When Na2ZnGeO4 (Pc, monoclinic) is calculated with r²SCAN, the piezoelectric d coefficient for hydrostatic loading is 3.9 pC/N, the largest shear piezoelectric strain constant is 26.0 pC/N and the max. thickness-shear k² is 22.8 %.